Computed values

Q: What does HSE06 give for orthorhombic N₂Nb₃ in Immm, orthorhombic (temperature: 60) (remark: without scattering by electrons; metallic, and in good metals electrons carry most of the heat; the lattice part leaves out scattering by electrons, so may be too high)?
A: The lattice thermal conductivity in its best direction at 60 K by the Boltzmann equation in HSE06 is 205.16 W/(m K), the mean lattice thermal conductivity with one isotope of each element at 60 K by the Boltzmann equation in HSE06 is 185.05 W/(m K), the lattice thermal conductivity along a at 60 K by the Boltzmann equation in HSE06 is 193.12 W/(m K), the lattice thermal conductivity along b at 60 K by the Boltzmann equation in HSE06 is 156.69 W/(m K) and the lattice thermal conductivity along c at 60 K by the Boltzmann equation in HSE06 is 205.16 W/(m K).